| Crystal | Space group | System | Theory | Remark | CBM depth below vacuum [eV] | measured |
|---|---|---|---|---|---|---|
| wurtzite AlN | P63mc | (10-10) surface, 16.2 Å film | PBE | - | 2.75 | AlN (wurtzite, P63mc): electron affinity 1.9 eV (298 K) |
| ordered Mg₀.₅Zn₀.₅O | P4/mmm | (110) surface plane, d_slab = 6.4 Å | PBEsol | - | 3.36 | - |
| S₂W | - | neutral W vacancy in a sheet, 36-atom host supercell | PBE | - | 5.17 | - |
| CdO₂Pb | P2₁/m | (010) surface plane, d_slab = 8.0 Å | SCAN | - | 2.99 | - |
| BN | P-6m2 | sheet, 1 layer | LDA | - | 1.47 | BN (cubic, F-43m): electron affinity -0.3 eV |
| CGeSi₂ | P3m1 | (112̄0) surface plane, d_slab = 7.0 Å | PBE | - | 4.45 | - |
| CaF₂ | Fm3̄m | (111) surface plane, d_slab = 12.7 Å | WC | - | 1.38 | - |
| HfSe₆Zr₂ | - | substitutional S impurity at the Se site in a sheet, 1 in every 24 substituted | HSE06 | - | 4.93 | - |
| ordered Hg₀.₅Zn₀.₅Te | R3m | (112̄0) surface plane, d_slab = 11.3 Å | LDA | - | 4.58 | - |
| hexagonal O₃W | P6/mmm | (112̄0) surface plane, d_slab = 12.4 Å | PBE | - | 6.03 | O3W (P21/c): electron affinity 6.4 eV |
| rock-salt ClK | - | (001) surface plane, d_slab = 12.4 Å | PBE0@PBE | - | 0.64 | ClK (Fm-3m): electron affinity 0.4 eV |
| 4H-Ge | P6₃/mmc | (0001) surface plane, hydrogen-terminated film, 6.7 Å thick | r2SCAN | - | 3.69 | - |
| GaS₃Sb₃SeTe₂ | Cm | two-dimensional crystal, 1 monolayer | PBEsol+D3(BJ) | doubtful | 4.96 | - |
| Pb6S5Se | P-3m1 | (10-10) surface, 3.6 Å film | PBEsol | - | 3.75 | - |
| Bi₂SnTe₄ | - | two-dimensional crystal | B3LYP | - | 3.88 | - |
| romarchite (OSn) | - | two-dimensional crystal, 1 monolayer | PBE+D3(BJ) | - | 2.36 | OSn (P4/nmm): electron affinity 3.8 eV (printed film about 4 nm thick, UPS) |